DFT results

Q: What does MACE-MPA-0 (machine-learned potential) give for AsCaSn2 (P4/mmm) (fixed CaSn2Sb cell)?
A: The lowest optical-branch frequency at the BZ center (negative for an imaginary mode) is -84.43 cm^-1.

Task: estimate the GGA-PBEsol result for MgPScY2 (P4/mmm).
Answer: density of states N(E) averaged over approximately EF ± 0.2 eV 1.155 states/eV per atom, isotropic shear modulus μ (Hill approximation) 38.39 GPa, Hill-averaged Young's modulus 95.27 GPa, second-order elastic constant C11 150.6 GPa, second-order elastic constant C12 10.98 GPa and second-order elastic constant C13 20.72 GPa

Q: What does GGA-PBEsol give for AgCuIn2Se2Te2 (P1) (sheared by +0.75% between the [010] and [100] axes)?
A: The lowest optical-branch frequency at the BZ center (negative for an imaginary mode) is 40.10 cm^-1.

Task: estimate the r²SCAN result for HLaS2 (P21/m) ([100] axis strained uniaxially by -2%) (remark: without LO-TO splitting).
Answer: highest Γ-point phonon frequency 2677 cm^-1

Q: What does LDA+U give for Rb3CuI2 (Immm) (+1.5% biaxial strain in the (001) plane)?
A: The elastic strain energy is 1.275 meV per atom and the avg. in-plane stress (+ = tension) is 0.309 GPa.

Task: estimate the r²SCAN result for SiGeO4 (Pnc2).
Answer: computed minimum direct energy gap 4.280 eV

Task: estimate the HSE result for HfIr2Si2 (I4/mmm) (fixed HfNi2Si2 cell).
Answer: computed band gap 0.00 eV

Task: estimate the HISS+SOC result for Al5AsP2Sb2 (R3m) (biaxially strained by -1% in the (0001) plane).
Answer: atomic volume 23.7 Å3/atom

Q: What does GGA-PBEsol give for 3R-copper indium oxide ([11-20] axis strained uniaxially by +1.5%)?
A: The lowest optical-branch frequency at the BZ center (negative for an imaginary mode) is 124.9 cm^-1.

Q: What does MN15-L give for AcAlLi2SSe2Te (P1) (remark: doubtful)?
A: The effective mass of electrons is 0.75 m_e.

Q: What does MACE-MPA-0+D3(BJ) (machine-learned potential) give for stannite CdCu2GeTe4 (at 0.5 GPa) (remark: without LO-TO splitting)?
A: The highest Γ-point phonon frequency is 217 cm^-1.

Q: What does optB88-vdW give for PdPtTa2 (Cmmm)?
A: The transverse acoustic velocity vT in polycrystalline form is 2.374 km s⁻¹ and the θD from elastic constants is 311.7 K.